DFT results

[optB88-vdW//rev-vdW-DF2] H2* → 2 H* on CO-precovered Mo(110) (12.5 CO/nm²), 1.12 nm² cell (remark: the same calculation in rev-vdW-DF2 missed its lab check on clean surfaces' barriers; it binds differently on the clean surface): energy of the transition state less that on the clean surface, both relative to the gas = 1.19 eV
[optB88-vdW//rev-vdW-DF2] the reaction Ru(C2H5)Cp(CO)2* + H* → Ru(C2H5)(CO)2* + CpH* on Ru(0001) precovered with 10.1 H per nm², 1.59 nm² cell (remark: the same calculation in rev-vdW-DF2 missed its lab check on clean surfaces' barriers; the layer rearranges into a higher form than its reference, and a lower one may exist; the search may have missed a lower arrangement of the layer; a lower path, on which other bonds change too, may exist; only an estimate, as no saddle converged; the clean surface's cell may differ in width; the clean surface's value is doubtful): energy of the transition state less that on the clean surface, both relative to the gas = 1.25 eV
[RPBE//rev-vdW-DF2] reaction Rh(acac)3* → Rh(CH3C(O)CHC(CH2)O)(acac)2* + H* on Rh(111) precovered with 5.1 H per nm², 1.57 nm² cell, acac: acetylacetonate: energy of the transition state less that on the clean surface, both relative to the gas = 0.23 eV